Calculated properties

Formula; Space group; System; Theory; Remark; Result
Pb2AlTaO6; R-3; neutral Al vacancy, 40-atom cell; DFT (PBEsol); -; "mean outward shift of the defect site's first shell of neighbours 0.108 Å; largest shift of a host atom 0.637 Å"
ZrTi3C2S2; P3m1; neutral C-on-S antisite (next to 6 Ti), 32-atom cell, from the pure elements; DFT (r2SCAN); doubtful; formation energy 3.44 eV
orthorhombic FeCo2Ni5; #65; -; DFT (r2SCAN); -; bulk modulus 212 GPa
hexagonal Hf2ZnC; #194; Si-for-C substitution (Si(C)), 1 out of 8; optPBE-vdW; -; density of states within about 0.4 eV of the Fermi level 0.622 states/eV per atom
W2Mo; C2/m; Ta substituting for W (next to 6 Mo and 2 W), 1 in 16; DFT-LDA; -; density of states within about 0.4 eV of the Fermi level 0.515 states/eV per atom
cubic CeCu2In; #225; Au-for-Cu substitution (Au(Cu)), 1 out of 16; DFT (r2SCAN); -; density of states within about 0.4 eV of the Fermi level 0.935 states/eV per atom
Cs2TlRuF6; Fm-3m; -; hybrid DFT (HSE06); -; net magnetic moment 0.10 μB/atom
tetragonal Y2IrPt3Al4; #115; In-for-Al substitution (In(Al)) (site 1 of 3), 1 out of 16; r2SCAN+SOC; doubtful: it includes the strain energy of another functional's geometry; substitution energy 1.07 eV
trigonal Ta2Sn3S2Se8; #156; neutral Se vacancy (V(Se)) (site 6 of 8), pure-element reservoirs, 45-atom supercell; r2SCAN+D3(BJ); -; formation energy 1.58 eV
Ti4Ru5Si; P4/mmm; (101) surface, 11.9 Å film; r2SCAN+SOC; -; work function 3.59 eV
rhombohedral AcTlSe2; #166; -; hybrid DFT (HSE06); -; volume 34.7 Å³/atom
Ge2SbSe3; P21/m; -; hybrid DFT (HSE06); -; theoretical band gap 0.00 eV